DFT results

Formula, Symmetry, Theory, Remark, Highest optical phonon frequency at Γ [cm⁻¹]
Hf2FeCoNi2GaAl, Pmm2, SevenNet-0 (machine-learned potential), without LO-TO splitting, 290
SbGaNAs, Pmm2, MACE-MPA-0 (machine-learned potential), doubtful: it relaxed to a cell whose proportions differ from the given one's by over 8%; without LO-TO splitting, 445
Ba2Ni2Sn, C2/c, SevenNet-0 (machine-learned potential), without LO-TO splitting, 124
yttrium cobalt antimonide Y2Co5Sb2, P4/mmm, PET-OMat-S (machine-learned potential), without LO-TO splitting, 279